First-principles data

unsupported (100) nanosheet comprising 8 cationic layers of t-Hf0.5Zr0.5O2 (P42/nmc), cations ordered in alternating Hf and Zr planes, 3 H2O added to each face of the 37 Å² surface cell, Miller indices for a 3.6 × 3.6 × 5.2 Å cell / PBEsol on r2SCAN+rVV10 geometries (remark: the same calculation in r2SCAN+rVV10 missed its lab check; it may have no barrier to the lower form; rough, as the bare film leaves this phase; only metastable) / average adsorption energy E_ads per H2O molecule, referenced to the clean slab (negative if favourable) -1.167 eV